First-principles data

second transition state in the aqueous cleavage of the Si-F bond of Si(OH)3-F by acid hydrolysis with H3O⁺, 2 further explicit waters, etchant at 1 mol/L, associative path; at this point: Si-F breaks and 2 H transfers by ωB97M-V/SMD//B3LYP-D4 -> WBI(Si–F_leaving) 0.19, q_IAO(central Si) 1.95 e, IAO charge on the leaving F -0.54 e